WMn$_2$Si (space group Fm$\bar{3}$m) | PBEsol (remark: doubtful) | density of states within about 0.2 eV of the Fermi level: 0.405 states/eV per atom
YFBr$_2$, two-dimensional crystal | HSE06 | ionization potential: 8.28 eV
NaSr$_3$Sb$_2$H (space group Immm) | PBEsol (remark: without LO-TO splitting) | highest zone-center phonon frequency: 979 cm⁻¹
Cs2MgCrH6 (space group P-3m1) | PBEsol | theoretical widest gap near the Fermi level: 0.448 eV | theoretical gap between filled and empty levels: 0.227 eV
3R delafossite YCuO$_2$ | HSE06 | theoretical widest gap near the Fermi level: 3.946 eV | theoretical gap between filled and empty levels: 3.946 eV [measured: YCuO2 (phase not stated): optical gap 3.5 eV]
V$_3$Mo$_4$ (space group R$\bar{3}$), Re-for-Mo substitution (next to 2 Mo and 6 V), 1 in 16 | PBEsol | substitution energy: -0.51 eV
lenaite (silver iron sulfide) | LDA | largest spin moment on one atom: 3.245 μB
Mg4Pd5Bi4 (space group R3m), In substituting for Mg (13-fold site), 25% In | r²SCAN | density of states within about 0.4 eV of the Fermi level: 0.323 states/eV per atom